Simulation summary

[r2SCAN+rVV10] single cobalt adatom on Cu(111) whose surface layer is a quarter Ga (remark: the added element's arrangement is assumed): adatom–Cu bond length (shortest) at the lowest-barrier diffusion transition state = 2.29 Å, elevation above the unadsorbed surface's outermost atom at the activated state of the easiest hop = 1.65 Å, net atomic charge from Bader analysis at the saddle of the easiest hop = 0.18 e, size of the adatom's Hirshfeld spin moment at the activated state of the easiest hop = 2.11 μB